Simulation summary

When gaseous CBrI3 (name: bromotriiodomethane) is calculated with ωB97M-V without VV10//ωB97X-D3(BJ), the μ is 0.30 D.

We ran ωB97M-V without VV10//ωB97X-D3(BJ) on gaseous NbCl5(CO) (name: carbonylpentachloroniobium) and found that its μ is 1.10 D.

When gaseous SnF3(OH) (name: trifluoro(hydroxo)tin) is calculated with ωB97M-V without VV10//ωB97X-D3(BJ), the μ is 2.26 D.

When gaseous Co(EtCp)2 is calculated with PBE0-D3(BJ) (remark: a ground state's spin is unsure), the dipole moment μ is 0.59 D, the ε_HOMO is -4.26 eV, the theoretical HOMO-LUMO gap is 3.22 eV, the zero-point energy is 736.6 kJ/mol and the absolute entropy at 298 K and standard pressure is 504 J/(mol K).

We ran ωB97X-D3(BJ) on gaseous W(NHSiH2NHSiH2F)F5 and found that its dipole moment μ is 2.56 D.

We ran PBE0-D3(BJ) on gaseous GaCl3(NMe3) and found that its electric dipole moment is 6.59 D, its ε_HOMO is -8.50 eV, its theoretical HOMO–LUMO gap is 7.87 eV, its ZPE is 336.6 kJ/mol, its S°_298 is 440 J/(mol K) and its harmonic wavenumber of the strongest infrared band is 413 1/cm.

We ran PBE0-D3(BJ) on gaseous TaF5(NH2Me) and found that its electric dipole moment is 5.15 D, its ε_HOMO is -10.06 eV, its theoretical HOMO–LUMO gap is 8.50 eV, its ZPE is 208.4 kJ/mol, its S°_298 is 437 J/(mol K) and its harmonic wavenumber of the strongest infrared band is 636 1/cm.

We ran PBE0-D3(BJ) on gaseous SbHMe2 and found that its electric dipole moment is 0.78 D, its ε_HOMO is -6.67 eV, its theoretical HOMO–LUMO gap is 6.30 eV, its ZPE is 208.3 kJ/mol, its S°_298 is 325 J/(mol K) and its harmonic wavenumber of the strongest infrared band is 1929 1/cm.

When a single gas-phase pair of neutral H and Ba atoms (μ < 0 if Ba is δ−, lowest-energy electronic solution found) is calculated with scalar-relativistic r²SCAN, the permanent dipole moment (PDM) at R = 1.2 Å is 0.69 D, the permanent dipole moment (PDM) at R = 1.3 Å is 0.79 D, the permanent dipole moment (PDM) at R = 1.4 Å is 1.00 D, the permanent dipole moment (PDM) at R = 1.5 Å is 1.25 D, the permanent dipole moment (PDM) at R = 1.6 Å is 1.52 D and the permanent dipole moment (PDM) at R = 1.8 Å is 2.10 D.

We ran PBE0-D3(BJ) on gaseous WHCl3 and found that its electric dipole moment is 0.51 D, its ε_HOMO is -6.60 eV, its theoretical HOMO–LUMO gap is 3.74 eV, its ZPE is 26.3 kJ/mol, its S°_298 is 361 J/(mol K) and its harmonic wavenumber of the strongest infrared band is 425 1/cm.

When gaseous W(OSiH2OSiH2OSiH2Cl)Cl4 is calculated with ωB97X-D3(BJ), the dipole moment μ is 4.12 D.

We ran PBE0-D3(BJ) on gaseous WCl(OiPr)5 and found that its electric dipole moment is 2.27 D, its ε_HOMO is -7.39 eV, its theoretical HOMO–LUMO gap is 5.60 eV, its ZPE is 1297.3 kJ/mol, its S°_298 is 810 J/(mol K) and its harmonic wavenumber of the strongest infrared band is 1018 1/cm.

We ran scalar-relativistic r²SCAN on a single gas-phase pair of neutral Br and Bi atoms (μ < 0 if Bi is δ−, lowest-energy electronic solution found) and found that its permanent dipole moment (PDM) at R = 1.4 Å is -2.25 D, its permanent dipole moment (PDM) at R = 1.5 Å is -2.19 D, its permanent dipole moment (PDM) at R = 1.6 Å is -2.00 D, its permanent dipole moment (PDM) at R = 1.8 Å is -1.34 D, its permanent dipole moment (PDM) at R = 2 Å is -0.43 D and its permanent dipole moment (PDM) at R = 2.2 Å is 0.60 D.

When gaseous Zn(OH)(Me-amd) (name: (N,N'-dimethylacetamidinato)(hydroxo)zinc) is calculated with ωB97M-V without VV10//ωB97X-D3(BJ), the μ is 4.34 D.

We ran ωB97X-D3(BJ) on gaseous Ta(SiH2Br)Br4 and found that its dipole moment μ is 1.78 D.

When gaseous MoF5(SH) (name: pentafluoro(sulfanyl)molybdenum) is calculated with ωB97M-V without VV10//ωB97X-D3(BJ), the μ is 2.25 D.